Q: What does r2SCAN-D4//PBE0-D3(BJ) give for the gas-phase reaction In(NEt2) → In(NHEt) + C2H4 (remark: not checked against measurements)?
A: The enthalpy of reaction at 298 K is 89.8 kJ/mol.